Formula & Space group & Functional & Remark & Result \\
\hline
Hf1 S6 Se2 Sn3 & No. 166 & PBEsol & doubtful & hole eff. mass (directional harmonic avg.) 0.808 m_0 \\
Ba2 Co1 I6 & No. 12 & r2SCAN & - & hole eff. mass (directional harmonic avg.) 1.449 m_0; maximum site-projected spin moment 2.564 μB \\
CsBrI2 & R-3m & PBEsol & doubtful & hole eff. mass (directional harmonic avg.) 1.493 m_0 \\
Al1 Cu1 S1 Te1 & No. 24 & LDA & - & hole eff. mass (directional harmonic avg.) 0.312 m_0 \\
F6 S1 Sr1 & No. 5 & PBEsol & - & hole eff. mass (directional harmonic avg.) 3.756 m_0 \\
Cl1 I2 Sc1 & No. 12 & rVV10 & - & hole eff. mass (directional harmonic avg.) 0.774 m_0; isotropic shear modulus μ (Hill approximation) 6.28 GPa; Hill-averaged Young's modulus 16.39 GPa; VRH Poisson's ratio 0.305 \\
Br6 Ir1 Li1 Rb2 & No. 164 & r2SCAN & doubtful & hole eff. mass (directional harmonic avg.) 2.162 m_0 \\
Al3 Ga3 P4 Sb2 & No. 25 & PBEsol & - & hole eff. mass (directional harmonic avg.) 0.269 m_0; isotropic shear modulus μ (Hill approximation) 41.29 GPa; Hill-averaged Young's modulus 104.1 GPa; VRH Poisson's ratio 0.261; H$_V$ (empirical estimate) 6.234 GPa \\
K1 O3 Zr1 & No. 12 & vdW-DF-cx & doubtful & hole eff. mass (directional harmonic avg.) 3.229 m_0 \\
Ba3 O7 Ti2 & No. 139 & PBEsol & doubtful: two programs disagree under PBEsol & hole eff. mass (directional harmonic avg.) 1.220 m_0 \\
S2 Se2 Te1 Zn5 & No. 160 & r2SCAN & - & hole eff. mass (directional harmonic avg.) 0.322 m_0 \\
Li3 Nb1 Te4 & No. 215 & r2SCAN & - & hole eff. mass (directional harmonic avg.) 1.198 m_0 \\
O1 P4 Pd2 S11 & No. 3 & HSE06 & - & hole eff. mass (directional harmonic avg.) 1.008 m_0 \\
Cs3 In1 O6 Tl2 & No. 12 & LDA & doubtful & hole eff. mass (directional harmonic avg.) 1.675 m_0 \\
Ge3 Sn1 Te8 & No. 81 & MVS & - & hole eff. mass (directional harmonic avg.) 0.336 m_0 \\
Al2 C2 Ca1 & No. 164 & AK13 & - & hole eff. mass (directional harmonic avg.) 0.534 m_0 \\
Y2O2ClBr & P4mm & r2SCAN & - & hole eff. mass (directional harmonic avg.) 0.948 m_0 \\
Br4 Cl2 Cs1 Na1 Te1 & No. 5 & rSCAN & doubtful & hole eff. mass (directional harmonic avg.) 5.357 m_0 \\
Br6 Cs2 Sr1 Zn1 & No. 225 & r2SCAN & doubtful & hole eff. mass (directional harmonic avg.) 1.375 m_0 \\
K1 Na1 O2 Tl2 & No. 8 & EV93 & - & hole eff. mass (directional harmonic avg.) 1.592 m_0 \\
CsTaTeO6 & P312 & AK13 & - & hole eff. mass (directional harmonic avg.) 2.817 m_0 \\
Cl6 Cs1 Ir1 Na1 Rb1 & No. 216 & LDA & - & hole eff. mass (directional harmonic avg.) 2.394 m_0 \\
Al2 As1 In2 Sb3 & No. 115 & r2SCAN & - & hole eff. mass (directional harmonic avg.) 0.130 m_0 \\
TlAsF4 & C2 & r2SCAN & doubtful & hole eff. mass (directional harmonic avg.) 2.783 m_0 \\
Ag2 La1 Se4 Y1 & No. 10 & r²SCAN+D3(BJ) & doubtful & hole eff. mass (directional harmonic avg.) 0.532 m_0 \\
BeMg4S3Te2 & R3m & r2SCAN & - & hole eff. mass (directional harmonic avg.) 0.522 m_0 \\
Na4GaBr5 & I4/m & PBEsol & - & hole eff. mass (directional harmonic avg.) 0.575 m_0; isotropic shear modulus μ (Hill approximation) 11.05 GPa; Hill-averaged Young's modulus 28.39 GPa; VRH Poisson's ratio 0.285; polycrystalline longitudinal sound velocity 3.249 km s⁻¹ \\
O4 Pd1 Sr2 & No. 65 & PBEsol & - & hole eff. mass (directional harmonic avg.) 1.530 m_0; isotropic shear modulus μ (Hill approximation) 46.61 GPa; Hill-averaged Young's modulus 120.4 GPa; VRH Poisson's ratio 0.291; polycrystalline longitudinal sound velocity 5.644 km s⁻¹ \\
Bi1 La1 Ni1 & No. 216 & AM05 & - & hole eff. mass (directional harmonic avg.) 0.179 m_0; isotropic shear modulus μ (Hill approximation) 42.60 GPa; Hill-averaged Young's modulus 108.3 GPa; elastic tensor component C$_{11}$ 178.5 GPa; elastic tensor component C$_{12}$ 29.48 GPa \\
NaLiV2S4 & P-3m1 & TASK & - & hole eff. mass (directional harmonic avg.) 1.051 m_0 \\
As2 Ga1 In1 O8 & No. 71 & LDA & - & hole eff. mass (directional harmonic avg.) 1.350 m_0; isotropic shear modulus μ (Hill approximation) 94.85 GPa; Hill-averaged Young's modulus 247.3 GPa; highest zone-center phonon frequency of the computed cell 816.5 1/cm; VRH Poisson's ratio 0.304; polycrystalline longitudinal sound velocity 7.314 km s⁻¹ \\
As2 In2 O1 Rb2 & No. 12 & r2SCAN & doubtful & hole eff. mass (directional harmonic avg.) 0.483 m_0 \\